DFT results

## Al$_{3}$As$_{4}$In (space group P$\bar{4}$3m), In-site Pt (Pt$_{\mathrm{In}}$), an ordered alloy
DD-RSH-CAM results
zero phonon line (hole capture at charge -1): 1.15 eV
relaxation energy (hole capture at charge -1): 0.26 eV
mean phonon energy (hole capture at charge -1): 25 meV
lower bound on the Huang Rhys factor (hole capture at charge -1): 10.5
classical barrier to nonradiative capture (hole capture at charge -1): 0.74 eV
emission peak if radiative (hole capture at charge -1): 0.88 eV

## Al$_{3}$GaP$_{4}$ (space group P$\bar{4}$3m), Ga-site Rh (Rh$_{\mathrm{Ga}}$), an ordered alloy
HSE06 results
zero phonon line (hole capture at charge -1): 1.18 eV
relaxation energy (hole capture at charge -1): 0.22 eV
mean phonon energy (hole capture at charge -1): 37 meV
lower bound on the Huang Rhys factor (hole capture at charge -1): 6.0
classical barrier to nonradiative capture (hole capture at charge -1): 1.04 eV
emission peak if radiative (hole capture at charge -1): 0.96 eV

## trigonal Te (space group P3121), interstitial P
HSE06 results
remark: an unsure finite-size correction; a lower state may be missing; a charge may not be stable; this method missed its lab check on levels
zero phonon line (hole capture at charge 0): 0.36 eV

## GaAl7N8 (space group Cm), Ir on Ga's site, an ordered alloy
DD-RSH-CAM results
zero phonon line (electron capture at charge +1): 3.33 eV
relaxation energy (electron capture at charge +1): 0.75 eV
mean phonon energy (electron capture at charge +1): 90 meV
lower bound on the Huang Rhys factor (electron capture at charge +1): 8.4
classical barrier to nonradiative capture (electron capture at charge +1): 2.20 eV
emission peak if radiative (electron capture at charge +1): 2.57 eV